First-principles data

We ran DFT (r2SCAN) on manganese on the ruthenium site in Al3 Co2 Ru1 in P4/mmm (1/4 substitution) (remark: doubtful) and found that its density of electronic states g(E) within roughly 0.4 eV on either side of the Fermi level is 0.327 states/eV per atom, its spin polarization ratio near the Fermi energy is -9.85 %, its total magnetic moment per cell is 3.371 μ_B and its maximum site-projected spin moment is 3.280 μ_B.